Task: estimate the r2SCAN+rVV10 result for the reaction O-InMe2* + O → O-InMe(CH2)* + OH (hydrogen abstraction by a radical; following O-H* + InMe3 → O-InMe2* + CH4; the grafted In is bonded to one O and one OH of the surface) on α-cristobalite SiO2(101) with 4.9 single silanols per nm² (1.63 nm² cell) (remark: no other adsorption site was searched).
Answer: ZPE correction to E_ads (before reaction) 0.03 eV

Q: What does r2SCAN+rVV10 give for the ligand transfer F* + BCl3 → Cl* + BFCl2, which hands Cl to a top Zn atom (originally bonded to 4 F and 1 O) on fluorinated wurtzite ZnO (10-10) surface with an F coverage of 11.9 nm⁻² (1.34 nm² surface cell) (remark: the surface is metastable, as it has a lower form)?
A: The zero-point energy correction to the pre-reaction adsorption energy is 0.03 eV and the reaction ZPE change, ΔZPE_rxn (separated products minus separated reactants) is 0.02 eV.

Q: What does r2SCAN+rVV10 give for the etch step F2(g) → F (on a further Si and a further Si) + F (on the site's own Si), with the surface's Si-Si parted (the first reaction of F2 near the Si-Si back bond of (*Si)2SiF2; once the site has reacted with 1 F2) on Si(100)-(2×1), with one F on each dimer atom (1.18 nm² cell)?
A: The zero-point energy correction to the pre-reaction adsorption energy is 0.02 eV and the ΔE_ZPE for the reaction, from isolated reactants to product is 0.05 eV.

Q: What does r2SCAN+rVV10 give for the etch step (*Si)2(*SiH)GeH + H2O2(g) → (*Si)(*SiH)GeH(OH) + *Si(OH) (H2O2 breaking the Ge-Si back bond) on Si0.5Ge0.5(100) (2×1) reconstruction with one H on each atom of the dimers (starting geometry around one Ge atom: Ge-H bond of 1.54 Å, Ge-Si bonds of 2.40, 2.41 and 2.44 Å, in a cell of 1.22 nm²) (remark: one random arrangement of the alloy)?
A: The zero-point energy correction to the pre-reaction adsorption energy is 0.03 eV and the ΔE_ZPE for the reaction, from isolated reactants to product is 0.05 eV.

Task: estimate the r2SCAN+rVV10 result for the reaction Si2H6(g) → SiH3* + SiH3* (dissociative adsorption; SiH3 goes to the C atom and SiH3 to the Si atom) at an atom of a step's edge and a top atom bonded to it (bare C and bare Si) on otherwise H-terminated 4H-SiC(0001) with bilayer steps (2.62 nm² surface cell).
Answer: ΔZPE_ads before reaction 0.05 eV and change in zero-point energy from the separated reactants to the product 0.12 eV

Q: What does r2SCAN+rVV10 give for the reaction O-H* + Hf(NMe2)4 → O-Hf(NMe2)3* + HNMe2 (first ligand exchange) on β-Si3N4(0001) substrate with reactive-site densities of 6.0 OH/nm² and 6.0 NH/nm² (1.50 nm² surface cell)?
A: The ΔZPE_ads before reaction is 0.01 eV and the difference in zero-point energy between the separated products and the separated reactants (products minus reactants) is 0.01 eV.

Q: What does r2SCAN+rVV10 give for the reaction N-AlMe2* + N2H4 → N-AlMe(NHNH2)* + CH4 (co-reactant's ligand exchange; following N-H* + AlMe3 → N-AlMe2* + CH4; the grafted Al is bonded to one N and one NH2 of the surface) on NH2/H-terminated AlN(10-10), with one NH2 per surface Al and one H per surface N (0.93 nm² surface cell)?
A: The ΔZPE_ads before reaction is 0.04 eV and the difference in zero-point energy between the separated products and the separated reactants (products minus reactants) is -0.03 eV.

Q: What does r2SCAN+rVV10 give for the reaction CBr4(g) → CBr3* + Br* (dissociative adsorption; CBr3 goes to the As atom and Br to the Al atom) at two bonded surface atoms (bare Al and bare As) on clean (110) surface of AlAs (1.36 nm² surface cell)?
A: The ΔZPE_ads before reaction is 0.00 eV and the change in zero-point energy from the separated reactants to the product is 0.01 eV.

Q: What does r2SCAN+rVV10 give for the etch step F2(g) → F (on a further Ge and a further Ge) + F (on the site's neighbour Ge), with the surface's Ge-Ge parted (the first reaction of F2 near the Ge-Ge dimer bond of (*Ge)2(*GeF)GeF) on Ge(100)-(2×1), with one F on each dimer atom (1.28 nm² cell)?
A: The ZPE correction to E_ads (before reaction) is 0.03 eV and the ΔZPE_rxn (separated reactants → product) is 0.03 eV.

Q: What does r2SCAN+rVV10 give for the etch step *Ga + *NH2 + HF(g) → *Ga-F + NH3(g) (HF turning NH2 into NH3; once the site has reacted with 1 HF) on GaN(10-10) with each topmost Ga capped by one OH and each topmost N by one H (0.99 nm² surface cell)?
A: The ZPE correction to E_ads (before reaction) is 0.05 eV and the zero-point correction ΔE_ZPE to the energy of reaction from isolated reactants to isolated products is -0.03 eV.

Q: What does r2SCAN+rVV10 give for the reaction OH* + CF3COOH → O2CCF3* + H2O (surface group's replacement) on hydroxylated m-HfO2(-111), OH_t = 2.3 nm⁻² and OH_br = 2.3 nm⁻² (t = terminal, br = bridging) (1.31 nm² surface cell) (remark: a more strongly bound state lies off this path)?
A: The ΔZPE_ads before reaction is 0.04 eV.

Q: What does r2SCAN+rVV10 give for the etch step ClF3(g) → ClF2 (on 1 O) + F (on 1 Ti) (ClF3 breaking its Cl-F bond) on bare rutile TiO2(110) (1.15 nm² cell) (remark: sensitive to the slab's thickness)?
A: The zero-point energy correction to the pre-reaction adsorption energy is 0.02 eV and the ΔE_ZPE for the reaction, from isolated reactants to product is 0.02 eV.

Q: What does r2SCAN+rVV10 give for the etch step CH3Cl(g) → CH3 (on 1 Si) + Cl (on 1 Si) (CH3Cl breaking its C-Cl bond) on NiSi (bare (010) surface, Pnma, b = shortest axis) (1.13 nm² surface cell) (remark: the surface is metastable, as it has a lower form)?
A: The zero-point energy correction to the pre-reaction adsorption energy is 0.03 eV and the ΔE_ZPE for the reaction, from isolated reactants to product is 0.00 eV.

Q: What does r2SCAN+rVV10 give for the ligand transfer O* + CCl4 → O-CCl3* + Cl*, which hands Cl to a top Mo atom (originally bonded to 6 O) on clean α-MoO3(010) (1.29 nm² surface cell) (remark: the slab may be too thin)?
A: The zero-point energy correction to the pre-reaction adsorption energy is 0.01 eV and the ΔE_ZPE for the reaction, from isolated reactants to product is 0.05 eV.

Q: What does r2SCAN+rVV10 give for the etch step CH3Cl(g) → CH3 (on 3 Mo) + Cl (on 3 Mo) (CH3Cl breaking its C-Cl bond) on bare Mo(110) (1.12 nm² cell)?
A: The zero-point energy correction to the pre-reaction adsorption energy is 0.02 eV and the ΔE_ZPE for the reaction, from isolated reactants to product is -0.08 eV.

Q: What does r2SCAN+rVV10 give for the reaction B2H6(g) → BH3* + BH3(g) (dissociative adsorption) at the two atoms of one dimer (bare Si and bare Si) on otherwise H-covered Si(001)-2×1, with one Sb atom just under the site (2.36 nm² cell)?
A: The ΔZPE_ads before reaction is 0.02 eV and the difference in zero-point energy between the separated products and the separated reactants (products minus reactants) is -0.19 eV.

Task: estimate the r2SCAN+rVV10 result for the ligand transfer F* + BCl3 → Cl* + BFCl2, which hands Cl to a top Ga atom (originally bonded to 5 F) on 5-fold site on the GaF3(01-12) surface (2.01 nm² surface cell).
Answer: zero-point energy correction to the pre-reaction adsorption energy 0.03 eV

Q: What does r2SCAN+rVV10 give for the reaction TiCl4 → TiCl3* + Cl* (dissociative adsorption) on Ru(0001), with a quarter layer of O in hcp hollows (2×2) (1.01 nm² cell)?
A: The ΔZPE_ads before reaction is 0.01 eV and the change in zero-point energy from the separated reactants to the product is 0.02 eV.

Q: What does r2SCAN+rVV10 give for the reaction MoO2Cl2 → MoO2Cl* + Cl* (dissociative adsorption) on bare rutile SnO2(110) (1.29 nm² cell) (remark: sensitive to the slab's thickness)?
A: The ΔZPE_ads before reaction is 0.04 eV and the change in zero-point energy from the separated reactants to the product is 0.03 eV.

Task: estimate the r2SCAN+rVV10 result for the reaction Cl(g) + H* → HCl(g) (abstraction by a radical) at a surface Si atom on H-terminated Si(001)-(2×1) (2.36 nm² surface cell) (remark: an electron probably moves on adsorption; other bonds change too; the surface has already gained unpaired spins).
Answer: ΔZPE_ads before reaction 0.04 eV

Q: What does r2SCAN+rVV10 give for the reaction Mg(C5H5)2(g) → MgC5H5* + C5H5* (dissociative adsorption; MgC5H5 goes to the Ga atom and C5H5 to the P atom) at two top atoms that surface each other across a trough (bare Ga and bare P) on clean (110) surface of GaP (1.25 nm² surface cell)?
A: The ΔZPE_ads before reaction is 0.01 eV and the change in zero-point energy from the separated reactants to the product is 0.03 eV.

Q: What does r2SCAN+rVV10 give for the ligand transfer F* + Hacac → acac* + HF, which hands acac to the added Al atom (originally bonded to 5 F) on α-AlF3(01-12) + 1 AlF3 (1.92 nm² surface cell)?
A: The zero-point energy correction to the pre-reaction adsorption energy is 0.03 eV and the reaction ZPE change, ΔZPE_rxn (separated products minus separated reactants) is -0.11 eV.

Task: estimate the r2SCAN+rVV10 result for the reaction O-H* + InCl3 → O-InCl2* + HCl (first ligand exchange) on hydroxylated β-Ga2O3(010), with 5.8 terminal OH and 5.8 bridging OH per nm² (1.37 nm² cell).
Answer: ΔZPE_ads before reaction 0.05 eV and difference in zero-point energy between the separated products and the separated reactants (products minus reactants) -0.13 eV

Task: estimate the r2SCAN+rVV10 result for the reaction O-H* + SiMe3(NMe2) → O-SiMe3* + HNMe2 (first ligand exchange) on hydroxylated α-Al2O3(1-102), with 4.1 terminal OH and 4.1 bridging OH per nm² (1.22 nm² cell) (remark: other bonds change too).
Answer: ΔZPE_ads before reaction 0.04 eV and difference in zero-point energy between the separated products and the separated reactants (products minus reactants) 0.05 eV